Computed values

Formula & System & Functional & Remark & Mean length of the stretching bonds [Å] \\
\hline
α-cristobalite SiO$_{2}$(101) slab bearing 4.9 single silanols (≡Si-OH) per square nanometer of surface & band of the Si-O stretch of O bonded to Hf and Si (one mode per cell) at the reacting site after the step O-H* + Hf(MeCp)2Me(OMe) → O-Hf(MeCp)2Me* + MeOH, lateral cell size 1.6 nm² & PBEsol & the product may have lower forms & 1.610 \\